Q: What does r2SCAN give for Rh (Fm-3m) (uniaxial strain ε_zz, z ⊥ (100), ε_xx = ε_yy = ε_xy = 0) (remark: run without spin, though a magnetic state lies lower at the highest stress)?
A: The deformation energy ΔE at 1.2% strain in tension is 2.7 meV/atom, the deformation energy ΔE at 3% strain in tension is 16.2 meV/atom, the deformation energy ΔE at 6% strain in tension is 60.5 meV/atom and the deformation energy ΔE at 9% strain in tension is 127.3 meV/atom.

Task: estimate the ωB97X-D3(BJ) result for gaseous InMe(NH2)2⁺ (doublet, cation of: diamido(methyl)indium) (remark: a structure keeps a stray imaginary mode).
Answer: In–C distance 2.085 Å, shortest In–N bond length (central atom to ligand) 1.949 Å, longest center-to-ligand In–N distance 2.334 Å, narrowest C–In–N angle 106 deg, largest C–In–N bond angle 159 deg and angle between two In–N bonds 95 deg

Q: What does rev-vdW-DF2//r²SCAN+rVV10 give for SiMe3Cl adsorbed on hydroxylated β-Ga2O3(010), with 5.8 terminal OH and 5.8 bridging OH per nm² (0.73 intact molecules per nm²) (remark: not checked against measurements; at best metastable, as a reacted form is lower in r2SCAN+rVV10)?
A: The E_ad (negative values indicate attraction to the surface) is -0.56 eV.

Task: estimate the HSE06 (relaxed in HSE06) result for self-trapped holes (a peroxide at charge +2) in amorphous In-Ga oxide (In:Ga = 1:2) (on atoms within a few Å of an O site at the top of the valence band, originally bonded to Ga at 1.85 Å, Ga at 1.89 Å, Ga at 1.92 Å) (remark: a learned potential made the glass; not checked against measurements, and a related check on crystals missed; one site in one model).
Answer: effective correlation energy U_eff -0.86 eV

Q: What does PBE0-D3(BJ) give for the gas-phase reaction Al(CH3CH(CH2)CH3)2(EtCp) → AlH(CH3CH(CH2)CH3)(EtCp) + CH3C(CH2)CH3 (remark: the same calculation in ωB97M-V missed its lab check on main-group barriers)?
A: The activation enthalpy of an individual reaction step at 298 K is 132.0 kJ/mol and the entropy change on activation at 298 K and 1 bar, one step is -7 J/(mol K).

Q: What does transition-state theory on r²SCAN+rVV10 give for one HF molecule in vitreous Si4O5N2 (bottleneck of one cell, ring = 8 Si + 3 N + 5 O, d(bottleneck center–nearest atom) = 1.91 Å in the unperturbed host, guest–host d_min = 1.80 Å for H···O) (remark: not checked against measurements; a learned potential made the glass; may hold only below about 10^3 Pa; for the intact gas, which may also react with the glass; uncertain by an order of magnitude or more; a real film may be far more permeable)?
A: The log10(P in mol/m/s/Pa) for the given cell, dilute-gas regime, 25 °C is -25.7.

Q: What does BEEF-vdW on rev-vdW-DF2 geometries give for an ordered monolayer of the aminosilane C16H37NSi (O-H* + R-SiMe2(NMe2) → O-SiMe2R* + HNMe2, R = dodecyl) on hydroxylated (0001) surface of α-quartz SiO2 (geminal silanols, 9.7 OH/nm²) (2.44 molecules/nm², 2 per cell) (remark: this kind of calculation missed its lab check; such changes were mostly too negative)?
A: The vacuum level shift ΔE_vac on coating, excluding band bending is -0.97 eV.

Task: estimate the r²SCAN on HSE06 geometries result for Au on Si's site in beta-Si3N4 (P63/m) (charge 0, spin 1/2, about C1 symmetry, nucleus: Si with 4 N at 1.69 to 1.74 Å, 1.69 Å from the atom with the most spin, the lower in isotropic coupling's size of 2 such) (remark: the ground state is unsure).
Answer: spin-up minus spin-down electron count in the atom's Voronoi cell 0.009 electrons

Q: What does rev-vdW-DF2 give for the N2H4/Mo(321) adsorption system (remark: this method missed its lab check)?
A: The adsorption energy, with more negative values meaning stronger binding is -1.87 eV and the formation energy w.r.t. NH3(g) + H2(g) is 0.02 eV.

Q: What does r²SCAN + T-matrix and Boltzmann transport give for Ge on In's site in ZnInGaO4 (R3m) (ordered model, charge +1, no free-carrier scattering, 1e20 defects/cm³, averaged over directions) (remark: this method missed its lab check on dopants that give free carriers; the defect's scattering is probably a little low; the real, disordered material conducts heat much less well; probably a little high, from the phonon mesh)?
A: The relative lowering of the 300 K lattice thermal conductivity is 7.6 % and the increase in inverse thermal conductivity at 300 K is 3.3 m K/kW.

Q: What does r²SCAN+rVV10 give for HexSH adsorbed on Si(100)-(2×1), with one H on each dimer atom (0.85 intact molecules per nm²)?
A: The closest nonbonded contact between adsorbate S and surface H is 2.75 Å.

Q: What does ωB97X-D3(BJ) give for gaseous SiOI (name: iodooxosilicon)?
A: The ZPVE is 0.109 eV.